Compound; System; Theory; Remark; Ga 2p XPS binding energy shift vs. the mean over Ga atoms in the defect-free film [eV]
InGaZnO4 in a low-density amorphous state at 5.24 g/cm³; "Ga atom (neighbours O at 1.78, 1.86, 1.88 and 1.93 Å; nearest metal Zn at 2.75 Å), quenched structure 8, no defects"; HSE06 ΔSCF on r2SCAN geometries; "not checked against measurements; a learned potential made the glass"; -0.09